{"formula": "Al6Sb5As", "sg": "P-62m", "xc": "OFR2", "near-Fermi-level density of states (DOS, window half-width ≈ 0.4 eV) [states/eV per atom]": 0.357, "ΔH_mix relative to AlAs (P63/mmc) and AlSb (P63/mmc) [meV per atom]": 10.13}
{"formula": "orthorhombic Ca5Cu2In", "sg": "Fmmm, No. 69", "case": "neutral V_Ca center (9-fold site), supercell of 32 atoms", "xc": "PBEsol", "near-Fermi-level density of states (DOS, window half-width ≈ 0.4 eV) [states/eV per atom]": 0.675}
{"formula": "tetragonal BaNb7O9", "sg": "P4/mmm, No. 123", "xc": "LDA (VWN)", "near-Fermi-level density of states (DOS, window half-width ≈ 0.4 eV) [states/eV per atom]": 0.282}
{"formula": "tetragonal Pd7Au6Sn3", "sg": "P4/mmm, No. 123", "xc": "PBEsol", "near-Fermi-level density of states (DOS, window half-width ≈ 0.4 eV) [states/eV per atom]": 0.358}
{"formula": "trigonal SrCaCu2P2", "sg": "P-3m1, No. 164", "case": "neutral Ca_Cu center, supercell of 24 atoms", "xc": "r2SCAN-L", "near-Fermi-level density of states (DOS, window half-width ≈ 0.4 eV) [states/eV per atom]": 0.312}
{"formula": "hexagonal Rh3Zn", "sg": "P63/mmc, No. 194", "case": "neutral H_i center, supercell of 24 atoms", "xc": "PBEsol", "near-Fermi-level density of states (DOS, window half-width ≈ 0.4 eV) [states/eV per atom]": 1.168}
{"formula": "orthorhombic Mg5PdZn2", "sg": "Fmmm, No. 69", "case": "Cu_Pd center, 1 out of 4", "xc": "r2SCAN", "remark": "doubtful", "near-Fermi-level density of states (DOS, window half-width ≈ 0.4 eV) [states/eV per atom]": 0.296}
{"formula": "hexagonal HfZr2", "sg": "P-62m, No. 189", "case": "Ta_Zr center (next to 6 Hf and 6 Zr), 1 out of 24", "xc": "PBEsol", "near-Fermi-level density of states (DOS, window half-width ≈ 0.4 eV) [states/eV per atom]": 1.138}